V2CSn (Ama2) by HSE → density of electronic states g(E) within roughly 0.2 eV on either side of the Fermi level 0.390 states/eV per atom
monoclinic MoTa2Ge2Si4 (C2), at a pressure of 9 GPa by r²SCAN → density of electronic states g(E) within roughly 0.2 eV on either side of the Fermi level 0.289 states/eV per atom
α-MoB2 (P6/mmm) by HSE → density of electronic states g(E) within roughly 0.2 eV on either side of the Fermi level 0.395 states/eV per atom, average electron speed at the Fermi level 7.844 10⁵ m/s
orthorhombic NiCoFeV (Pmmm) by DFT-LDA → density of electronic states g(E) within roughly 0.2 eV on either side of the Fermi level 0.896 states/eV per atom, average electron speed at the Fermi level 2.390 10⁵ m/s, spin polarisation in the vicinity of the Fermi level -13.69 %, maximum local spin moment 1.174 μB, E_MAE (easy axis > 0) -0.003 meV/atom, MAE density (easy axis if positive) -0.051 MJ/m³
1T-titanium disulphide (P-3m1), +3% [1-100]/[11-20] shear strain by DFT-LDA → density of electronic states g(E) within roughly 0.2 eV on either side of the Fermi level 0.224 states/eV per atom, average electron speed at the Fermi level 3.733 10⁵ m/s, ΔE vs. the undeformed cell 3.078 meV/atom, shearing stress 1.877 GPa
MgSc3O (Cmmm) by vdW-DF3-opt2 → density of electronic states g(E) within roughly 0.2 eV on either side of the Fermi level 0.638 states/eV per atom
FePtAl (P63/mmc) by LAK → density of electronic states g(E) within roughly 0.2 eV on either side of the Fermi level 0.492 states/eV per atom, spin polarisation in the vicinity of the Fermi level -45.29 %, maximum local spin moment 3.245 μB
beta-MoB (Cmcm), +1.6% uniaxial strain along [010], other dimensions held by HSE (remark: doubtful: the k-mesh, or the interpolation on it, may be too coarse) → density of electronic states g(E) within roughly 0.2 eV on either side of the Fermi level 0.359 states/eV per atom, average electron speed at the Fermi level 7.128 10⁵ m/s
MgTi3Ir4 (R-3m) by AM05 → density of electronic states g(E) within roughly 0.2 eV on either side of the Fermi level 1.188 states/eV per atom
trigonal Sc3Sb2Te (P-3m1) by GGA-PBEsol → density of electronic states g(E) within roughly 0.2 eV on either side of the Fermi level 0.376 states/eV per atom, VRH shear modulus G 40.15 GPa, Hill-averaged Young's modulus 101.2 GPa, elastic modulus C11 121.0 GPa, elastic modulus C12 37.33 GPa, elastic modulus C13 52.78 GPa
tetragonal Fe2CaC2 (I4/mmm), at a pressure of 4 GPa by DFT-LDA → density of electronic states g(E) within roughly 0.2 eV on either side of the Fermi level 0.536 states/eV per atom
rhombohedral Cu2Pd4YSi (R-3m), under biaxial strain of +1.5% in the (0001) plane by r²SCAN+D3(BJ)-ATM+SOC → density of electronic states g(E) within roughly 0.2 eV on either side of the Fermi level 0.450 states/eV per atom, ΔE vs. the undeformed cell 4.760 meV/atom, mean in-plane stress σ_∥ (positive = tensile) 3.368 GPa
monoclinic Hf2WSSe5 (Cm) by rev-vdW-DF2 → density of electronic states g(E) within roughly 0.2 eV on either side of the Fermi level 0.474 states/eV per atom
B19 PdTi, -1% [001] uniaxial strain by HSE → density of electronic states g(E) within roughly 0.2 eV on either side of the Fermi level 0.797 states/eV per atom, average electron speed at the Fermi level 3.848 10⁵ m/s, ΔE vs. the undeformed cell 0.989 meV/atom, axial stress under uniaxial loading (tensile positive) -1.853 GPa
rhombohedral Pt2Te3 (R-3m) by TM → density of electronic states g(E) within roughly 0.2 eV on either side of the Fermi level 0.272 states/eV per atom
cubic Co6TaTi (Fm-3m) by DFT-LDA → density of electronic states g(E) within roughly 0.2 eV on either side of the Fermi level 1.126 states/eV per atom
trigonal Sn3Se4Te2 (P3m1), keeping the Mo3Se4Te2 lattice by HSE06+D3(BJ) → density of electronic states g(E) within roughly 0.2 eV on either side of the Fermi level 0.404 states/eV per atom
orthorhombic SnSi5C2 (Pmm2), +3.6% [010]/[100] shear strain by DFT-LDA → density of electronic states g(E) within roughly 0.2 eV on either side of the Fermi level 0.294 states/eV per atom
hexagonal ZrSi2 (zirconium disilicide) (P6222) by r²SCAN-L → density of electronic states g(E) within roughly 0.2 eV on either side of the Fermi level 0.425 states/eV per atom
cubic GaPu (Pm-3m) by WC → density of electronic states g(E) within roughly 0.2 eV on either side of the Fermi level 2.684 states/eV per atom, average electron speed at the Fermi level 1.602 10⁵ m/s, spin polarisation in the vicinity of the Fermi level 72.13 %, maximum local spin moment 4.925 μB
orthorhombic Al3Au2PtZr2Hf (Amm2), under biaxial strain of -4.5% in the (001) plane by DFT-LDA → density of electronic states g(E) within roughly 0.2 eV on either side of the Fermi level 0.374 states/eV per atom
cubic Rh7Au (Fm-3m) by r²SCAN → density of electronic states g(E) within roughly 0.2 eV on either side of the Fermi level 1.594 states/eV per atom
Na2Ag2GeSn (P-6m2) by GGA-PBEsol → density of electronic states g(E) within roughly 0.2 eV on either side of the Fermi level 0.375 states/eV per atom
KZrCl3 (P63/mmc) by SCAN (remark: doubtful) → density of electronic states g(E) within roughly 0.2 eV on either side of the Fermi level 0.397 states/eV per atom